Calculated properties

| formula | space group | system | method | remark | surface energy referenced to the bulk and molecular H2 [J/m²] |
|---|---|---|---|---|---|
| ordered Si0.5Ge0.5 | #51 | (001)-oriented surface, 16.8 Å film, hydrogen-capped | vdW-DF2 | doubtful: it includes the strain energy of another functional's geometry | 0.585 |
| 4H-germanium | #194 | (0001)-oriented surface, 6.6 Å film, hydrogen-capped | DFT-PBE | doubtful: it includes the strain energy of another functional's geometry | 0.233 |
| ordered Sn0.5Ge0.5 | #166 | (0001)-oriented surface, 21.5 Å film, hydrogen-capped | PET-OMat-S (machine-learned potential) | - | 0.357 |
| SnSi2Ge3 | #156 | (11-20)-oriented surface, 6.1 Å film, hydrogen-capped | PET-OMAD-S (machine-learned potential) | - | 0.216 |
| 4H-SiC | P63mc | (10-10) surface, 10.7 Å film, hydrogen-capped | DFT-PBEsol | doubtful: it includes the strain energy of another functional's geometry | -0.019 |
| lonsdaleite (carbon) | #194 | (10-10)-oriented surface, 4.3 Å film, hydrogen-capped | r2SCAN+D4 | doubtful: it includes the strain energy of another functional's geometry | -0.511 |
| elemental silicon (Si) | - | (001)-oriented surface, 9.5 Å film, hydrogen-capped | DFT-PBEsol | - | 0.461 |
| ordered Ge0.75Si0.25 | #186 | (10-10)-oriented surface, 10.3 Å film, hydrogen-capped | PET-OMAD-S (machine-learned potential) | - | 0.241 |
| Ge2Si | #31 | (100)-oriented surface, 7.8 Å film, hydrogen-capped | RPBE | doubtful: it includes the strain energy of another functional's geometry | 0.261 |
| ordered Si0.5Sn0.5 | #51 | (001)-oriented surface, 6.0 Å film, hydrogen-capped | DFT-PBEsol | - | 0.815 |
| SnSi2 | #156 | (11-20)-oriented surface, 4.1 Å film, hydrogen-capped | r2SCAN+rVV10 | - | 0.265 |
| ordered Sn0.25Si0.75 | #164 | (10-10)-oriented surface, 7.0 Å film, hydrogen-capped | revTPSS | doubtful: it includes the strain energy of another functional's geometry | 0.091 |
| ordered Ge0.25Si0.75 | #156 | (11-20)-oriented surface, 7.7 Å film, hydrogen-capped | DFT-PBE | doubtful: it includes the strain energy of another functional's geometry | 0.181 |
| Ge6Si | #12 | (001)-oriented surface, 9.2 Å film, hydrogen-capped | DFT (LDA) | doubtful: it includes the strain energy of another functional's geometry | 0.131 |